Simulation summary

crystal & system & functional & local spin population from Voronoi analysis [electrons] \\
\hline
baddeleyite (O2Zr) & Cl_O–Ta_Zr, charge 0, spin 1, on the O site with 3 Zr at a mean 2.09 Å, about C1 symmetry, nucleus: Ta with 6 O at 2.10 to 2.22 Å and 1 Cl at 2.36 Å, part of the defect and with the most spin & PBEsol on HSE06 geometries & 0.969 \\